Simulation summary

V$_{2}$Co$_{2}$Au [P4/mbm] was studied in MACE-MPA-0 (machine-learned potential), where its min. optical phonon freq. at Γ (imag. as negative) equals 67.27 cm^-1.
Y$_{6}$BiSe$_{5}$ [C2/m] was studied in PET-OMat-S (machine-learned potential), where its min. optical phonon freq. at Γ (imag. as negative) equals 52.42 cm^-1.
AuMn₂N [R3̄m, #166] was studied in PBEsol, where its min. optical phonon freq. at Γ (imag. as negative) equals 83.52 cm^-1.
BaCuGa$_{2}$ [Cmcm] was studied in PET-MAD-S 1.6 (machine-learned potential), where its min. optical phonon freq. at Γ (imag. as negative) equals 59.46 cm^-1.
Ti$_{6}$Ta$_{2}$Mo [P-3] was studied in PBEsol, where its min. optical phonon freq. at Γ (imag. as negative) equals 34.90 cm^-1.
Within MEAM (force field), Mn5Fe2 [C2/c] is found to have a min. optical phonon freq. at Γ (imag. as negative) of 106.0 cm^-1.
Within PET-OMat-S (machine-learned potential), GaB$_{4}$As$_{5}$ [Imm2] is found to have a min. optical phonon freq. at Γ (imag. as negative) of 89.02 cm^-1.
WTi$_{2}$VC$_{4}$ [R3m] was studied in PET-OMAD-S (machine-learned potential), where its min. optical phonon freq. at Γ (imag. as negative) equals 98.24 cm^-1.
Within PBEsol, YBiSe [P4/nmm] is found to have a min. optical phonon freq. at Γ (imag. as negative) of 35.23 cm^-1.
Within PBEsol, VMo [Fd-3m] is found to have a min. optical phonon freq. at Γ (imag. as negative) of 237.7 cm^-1.
Within MACE-MPA-0 (machine-learned potential), Ni2GeSi [Pmc21] is found to have a min. optical phonon freq. at Γ (imag. as negative) of 121.4 cm^-1.
Ca$_{2}$ZnO$_{3}$ [Cmc2$_{1}$] was studied in PBEsol, where its min. optical phonon freq. at Γ (imag. as negative) equals 122.7 cm^-1.
ScIrBi [F-43m] was studied in PBEsol, where its min. optical phonon freq. at Γ (imag. as negative) equals 122.3 cm^-1.
Fe$_{3}$Ni$_{8}$ [C2/m] was studied in PBEsol, where its min. optical phonon freq. at Γ (imag. as negative) equals 113.6 cm^-1.
Within PBEsol, NaLiO$_{2}$ [P6$_{3}$/mmc] is found to have a min. optical phonon freq. at Γ (imag. as negative) of 94.41 cm^-1.
Sr$_{2}$AgZn [P4/mmm] was studied in LDA, where its min. optical phonon freq. at Γ (imag. as negative) equals 57.62 cm^-1.
YScCu2 [P4/mmm] was studied in PBEsol, where its min. optical phonon freq. at Γ (imag. as negative) equals 103.4 cm^-1.
Within PBEsol, Cs2Zn2STe2 [C2/m] is found to have a min. optical phonon freq. at Γ (imag. as negative) of 29.58 cm^-1.
Co4PtNi4 [I4/mmm] was studied in PBEsol, where its min. optical phonon freq. at Γ (imag. as negative) equals 145.3 cm^-1.
La$_{3}$Pd$_{3}$Ge [Imm2] was studied in SevenNet-l3i5 (machine-learned potential), where its min. optical phonon freq. at Γ (imag. as negative) equals 35.78 cm^-1.
WPd3Cu2 [P4/mmm] was studied in PBEsol, where its min. optical phonon freq. at Γ (imag. as negative) equals 81.85 cm^-1.
Sc3Pd2Al3Si [P-62m] was studied in PBEsol, where its min. optical phonon freq. at Γ (imag. as negative) equals 108.9 cm^-1.
Ti$_{2}$MoCu [Fm-3m] was studied in PBEsol, where its min. optical phonon freq. at Γ (imag. as negative) equals 185.2 cm^-1.
Within PBEsol, Ga$_{3}$Al$_{2}$PSb$_{4}$ [R3m] is found to have a min. optical phonon freq. at Γ (imag. as negative) of 33.18 cm^-1.
Ba2MgAu [P4/mmm] was studied in PBEsol, where its min. optical phonon freq. at Γ (imag. as negative) equals 51.13 cm^-1.
Hf$_{2}$Ni$_{4}$ZnIn [P-3m1] was studied in PBEsol, where its min. optical phonon freq. at Γ (imag. as negative) equals 93.51 cm^-1.
La$_{5}$NS$_{4}$ [I4/mmm] was studied in PET-OMat-S (machine-learned potential), where its min. optical phonon freq. at Γ (imag. as negative) equals 41.12 cm^-1.
Within PBEsol, Hf$_{2}$Nb$_{3}$TiC$_{6}$ [C2/m] is found to have a min. optical phonon freq. at Γ (imag. as negative) of 132.7 cm^-1.
La2RhSn4 [Amm2] was studied in r2SCAN, where its min. optical phonon freq. at Γ (imag. as negative) equals 42.71 cm^-1.
Within PET-OMAD-S (machine-learned potential), Ir$_{3}$Zn$_{2}$ [R-3m] is found to have a min. optical phonon freq. at Γ (imag. as negative) of 48.27 cm^-1.
NbPd$_{3}$Zn$_{2}$ [P4/mmm] was studied in PET-OMAD-S (machine-learned potential), where its min. optical phonon freq. at Γ (imag. as negative) equals 84.43 cm^-1.
TiNiSi [P-62m] was studied in PBEsol, where its min. optical phonon freq. at Γ (imag. as negative) equals 138.8 cm^-1.